DFT results

reaction of W(CH<sub>3</sub>)<sub>6</sub> with HBr to form W(CH<sub>3</sub>)<sub>5</sub>Br and CH<sub>4</sub> in the gas phase
functional: PW6B95-D3(BJ)//ωB97X-D3(BJ)
remark: the same calculation in ωB97M-V missed its lab check on activation energies
activation enthalpy at 298 K relative to the separated reactants on the singlet surface: 24.6 kJ/mol

the gas-phase protolysis Ti(N(CH3)2)4 + (CH3)2NNH2 → Ti(CH3N(CH3)NH)(N(CH3)2)3 + HN(CH3)2
functional: r2SCAN-D4//ωB97X-D3(BJ)
remark: the same calculation in ωB97M-V missed its lab check on activation energies
activation enthalpy at 298 K relative to the separated reactants on the singlet surface: 21.6 kJ/mol

gas-phase abstraction reaction of Si(CH<sub>3</sub>)<sub>4</sub> with CH<sub>3</sub> to give Si(CH<sub>2</sub>)(CH<sub>3</sub>)<sub>3</sub> and CH<sub>4</sub>
functional: PBE0-D3(BJ)//ωB97X-D3(BJ)
remark: the same calculation in ωB97M-V missed its lab check on activation energies
activation enthalpy ΔH‡ at 298 K for the doublet pathway from isolated reactants: 36.3 kJ/mol

ligand-exchange pathway from GaF<sub>3</sub> + SiCl<sub>4</sub> to GaClF<sub>2</sub> + SiCl<sub>3</sub>F in the gas phase
functional: ωB97M-V//ωB97X-D3(BJ)
remark: not checked against measurements
activation enthalpy at 298 K relative to the separated reactants on the singlet surface: -13.4 kJ/mol